First-principles data

Q: What does r2SCAN give for CaAlInO4 (P21/m)?
A: The relative permittivity εr (electronic contribution, averaged over directions) is 3.475 and the directionally averaged long-wavelength refractive index is 1.864.